The Ti<sub>Ga</sub>-C<sub>O</sub> complex in beta-gallium oxide (space group C2/m, No. 12) (ground-state configuration in each charge state) was studied in HSE06 (remark: not checked against measurements), where its lowest principal value of the elastic dipole (positive if it expands the crystal) (charge +1, Fermi level at the valence band top) equals -4.2 eV, its middle principal value of the elastic dipole (positive if it expands the crystal) (charge +1, Fermi level at the valence band top) equals 8.8 eV and its highest principal value of the elastic dipole (positive if it expands the crystal) (charge +1, Fermi level at the valence band top) equals 11.3 eV.
The O<sub>C</sub>-O<sub>C</sub> complex in 3C-silicon carbide (space group F-43m, No. 216) (ground-state configuration in each charge state) was studied in DD-r²SCAN (remark: the pair may not be bound; not checked against measurements), where its lowest principal value of the elastic dipole (positive if it expands the crystal) (charge +4, Fermi level at the valence band top) equals -3.6 eV, its middle principal value of the elastic dipole (positive if it expands the crystal) (charge +4, Fermi level at the valence band top) equals -2.4 eV and its highest principal value of the elastic dipole (positive if it expands the crystal) (charge +4, Fermi level at the valence band top) equals 2.0 eV.
Within r2SCAN, the Pd<sub>Al</sub> defect in alpha-alumina (space group R-3c, No. 167) (ground-state configuration in each charge state) (remark: the supercell may bias an open shell's anisotropy; not checked against measurements) is found to have a lowest principal value of the elastic dipole (positive if it expands the crystal) (charge -1, Fermi level at the valence band top) of 10.6 eV, a middle principal value of the elastic dipole (positive if it expands the crystal) (charge -1, Fermi level at the valence band top) of 20.9 eV and a highest principal value of the elastic dipole (positive if it expands the crystal) (charge -1, Fermi level at the valence band top) of 20.9 eV.
Within HSEsol, the Bi<sub>Zn</sub> defect in B4 zinc oxide (ground-state configuration in each charge state) (remark: not checked against measurements) is found to have a lowest principal value of the elastic dipole (positive if it expands the crystal) (charge +2, Fermi level at the valence band top) of 13.6 eV, a middle principal value of the elastic dipole (positive if it expands the crystal) (charge +2, Fermi level at the valence band top) of 17.8 eV and a highest principal value of the elastic dipole (positive if it expands the crystal) (charge +2, Fermi level at the valence band top) of 17.8 eV.